Calculated properties

[PBEsol] clean Si(001)-(2×1) surface, band of the symmetric Si-H stretch of SiH2 bonded to two Ge (one mode per cell) at the reacting site after the step SiH2(g) → SiH2* (at neighbouring atoms of two dimers in one row (bare Ge and bare Ge)), simulation cell of 2.4 nm² (remark: not checked against measurements; the product may have lower forms; rough, from few k-points): infrared intensity (per cell, summed over both in-plane directions) = 150 km/mol
[r²SCAN+rVV10] amorphous SiO2 with 4.1 OH per nm², band of the O-H stretch of hydrogen-bonded OH bonded to Si (the lower in wavenumber of 2 such; one mode per cell) at the reacting site before the step O-SiHCl2* + H2O → O-SiHCl(OH)* + HCl (earlier: SiHCl3 binds at O-H and loses Cl as HCl), 1.5 nm² cell (remark: not checked against measurements; one small patch, and a learned potential made the glass): infrared intensity (per cell, field normal to the surface) = 0.0 km/mol